Computed values

zinc blende InP, P vacancy defect paired with In-site Mg, charge +1, spin 1/2, about C3v symmetry, nucleus: P with 4 In at 2.52 to 2.59 Å, 2.52 Å from the atom with the most spin, mean of 3 alike | DD-PBE0 on HSE06 geometries (remark: this charge is never the stable one) | net unpaired spin inside the atomic Voronoi polyhedron 0.029 electrons
3C-CSi, Si vacancy defect paired with Si-site P, 3C polytype, charge 0, spin 3/2, about Cs symmetry, nucleus: Si with 4 C at 1.84 to 1.90 Å, 1.84 Å from the atom with the most spin | r2SCAN on HSE06 geometries | net unpaired spin inside the atomic Voronoi polyhedron 0.006 electrons